Simulation summary

Cu₂SO₄ in P2/c, No. 13
functional: r2SCAN
effective mass of electrons: 0.70 m₀

ScGaH₄F₂ in I4/mmm, No. 139
functional: PBEsol
effective mass of electrons: 1.32 m₀

Mg₃Zn₃S₄Se₂ in P3m1, No. 156, uniaxial strain ε = +2% along [11̄00]
functional: HSE06
effective mass of electrons: 0.21 m₀

Ba₃SrZn₃Cl₁₄ in P31m, No. 157
functional: r2SCAN
effective mass of electrons: 0.46 m₀